Computed values

Task: estimate the DFT-r2SCAN result for Hf4Ni3Cu (Pmm2).
Answer: volume-specific absorption cross-section σ_abs/V of a small sphere in H₂O (400–700 nm) 16 μm²/μm³ and volume-specific absorption cross-section σ_abs/V of a small sphere in H₂O (700–1350 nm) 5.1 μm²/μm³

Task: estimate the DFT-r2SCAN result for Co2 In1 U2 (P4/mbm, no. 127).
Answer: volume-specific absorption cross-section σ_abs/V of a small sphere in H₂O (400–700 nm) 13 μm²/μm³ and volume-specific absorption cross-section σ_abs/V of a small sphere in H₂O (700–1350 nm) 4.1 μm²/μm³

Task: estimate the DFT-r2SCAN result for C1 Sc3 Se2 (Immm, no. 71).
Answer: volume-specific absorption cross-section σ_abs/V of a small sphere in H₂O (400–700 nm) 9.2 μm²/μm³ and volume-specific absorption cross-section σ_abs/V of a small sphere in H₂O (700–1350 nm) 10 μm²/μm³

Task: estimate the DFT-r2SCAN result for Sc6Ge2AsSe3 (C2/m).
Answer: volume-specific absorption cross-section σ_abs/V of a small sphere in H₂O (400–700 nm) 15 μm²/μm³ and volume-specific absorption cross-section σ_abs/V of a small sphere in H₂O (700–1350 nm) 5.2 μm²/μm³